roubaultite (Cu₂U₃O₈(CO₃)₂(OH)₂·4H₂O)
functional: r2SCAN+rVV10
formation energy from the elements: -1.81 eV atom⁻¹